First-principles data

crystal, symmetry, case, theory, remark, result
Sc₄SnC₂Se, P6̄m2, "neutral vacant Sc site (site 1 of 2), 32 atoms per supercell", r2SCAN, -, mean outward shift of the defect site's first shell of neighbours 0.156 Å; largest shift of a host atom 0.160 Å
Pb₄Se₃Te, P4/mmm, -, PBEsol, -, calculated gap between filled and empty levels 0.000 eV
Ta₄V₄FeCo₃ intermetallic, P422, -, r2SCAN+rVV10, -, energy of formation -0.02 eV/atom
Pb4CdTe5, Immm, -, PBEsol, -, energy of formation -0.34 eV/atom
V₄MoPt₅ intermetallic, P4/mmm, "(1 1 0) face, film 7.6 angstroms in thickness", HSE06, -, density of states within about 0.2 eV of the Fermi level 0.784 states/eV per atom
Sc4C2F3, P-3m1, "sheet, 1 layer", rVV10, -, energy of formation -2.17 eV/atom
MgSc₆HfO₁₂ (magnesium scandium hafnium oxide), C2, "neutral Hf-on-Sc antisite (site 2 of 4), 40 atoms per supercell", DD-RSH-CAM, -, calculated widest gap near the Fermi level 4.511 eV; calculated gap between filled and empty levels 2.063 eV; net spin moment of the cell 1 μB; largest spin moment on one atom 0.208 μB
Sb2AsS2, C2/m, "Cr substituting for Sb (3-fold site), 1 in 12", r2SCAN+D3(BJ), -, lattice constant a 10.81 Å; lattice constant b 3.942 Å; lattice constant c 12.08 Å; mean distance from the doped site to its 3 nearest neighbours 2.457 Å; change in volume per atom -3.071 %
MgCu2SiSe4, I-42m, "(100) surface, 5.7 Å film", GAM, "doubtful: the cells may differ in a second way, such as a distortion that only some of them made, so their differences needn't come from the stated change", calculated smallest direct gap 2.466 eV
Mg₂Zn₃S₂O₃, P1, -, r2SCAN+D3(BJ)-ATM, -, energy of formation -1.74 eV/atom
Ti₃Ta₄SiC₄, P3m1, "Mo dopant on a Ta site (site 1 of 4), 1/16 substitution", HSE06, -, density of states within about 0.4 eV of the Fermi level 0.362 states/eV per atom
ScV₃B₈ (scandium vanadium boride), P6/mmm, "neutral vanadium-on-Sc antisite, 48 atoms per supercell", r2SCAN, -, density of states within about 0.4 eV of the Fermi level 0.351 states/eV per atom